Simulation summary

Q: What does DFT (r2SCAN) give for Pd5Ga2Al intermetallic [#55]?
A: The product of resistivity and electron mean free path along the least favourable axis is 21.7 ×10⁻¹⁶ Ω m².

Task: estimate the DFT (r2SCAN) result for Li2CuAl2 [R-3m].
Answer: product of resistivity and electron mean free path along the least favourable axis 17.2 ×10⁻¹⁶ Ω m²

Q: What does DFT (r2SCAN) give for triiron aluminide (Fe3Al) [#139]?
A: The product of resistivity and electron mean free path along the least favourable axis is 13.1 ×10⁻¹⁶ Ω m² and the transport spin polarization is 77 %.

Q: What does DFT (r2SCAN) give for scandium bismuth phosphide (Sc6BiP4) [#63]?
A: The product of resistivity and electron mean free path along the least favourable axis is 108 ×10⁻¹⁶ Ω m².

Task: estimate the DFT (r2SCAN) result for Hf2CuZn3 intermetallic [#25].
Answer: product of resistivity and electron mean free path along the least favourable axis 15.6 ×10⁻¹⁶ Ω m²

Task: estimate the DFT (r2SCAN) result for Ta6VOs intermetallic [#139].
Answer: product of resistivity and electron mean free path along the least favourable axis 15.3 ×10⁻¹⁶ Ω m² and transport spin polarization 11 %

Q: What does DFT (r2SCAN) give for Li2Rh intermetallic [#191]?
A: The product of resistivity and electron mean free path along the least favourable axis is 63.8 ×10⁻¹⁶ Ω m².

Task: estimate the r²SCAN+rVV10 result for Sr4PdAu intermetallic [#15].
Answer: product of resistivity and electron mean free path along the least favourable axis 39.6 ×10⁻¹⁶ Ω m²

Task: estimate the DFT (r2SCAN) result for PdPt3Cu2 intermetallic [#164].
Answer: product of resistivity and electron mean free path along the least favourable axis 16.7 ×10⁻¹⁶ Ω m² and transport spin polarization 0.0 %

Task: estimate the DFT (r2SCAN) result for Ca2CuGe6 [Amm2].
Answer: product of resistivity and electron mean free path along the least favourable axis 122 ×10⁻¹⁶ Ω m²

Task: estimate the DFT (r2SCAN) result for hafnium iridium nitride (Hf6IrN) [#2].
Answer: product of resistivity and electron mean free path along the least favourable axis 40.8 ×10⁻¹⁶ Ω m²

Task: estimate the DFT (r2SCAN) result for TaPd8 intermetallic [#139].
Answer: product of resistivity and electron mean free path along the least favourable axis 11.6 ×10⁻¹⁶ Ω m²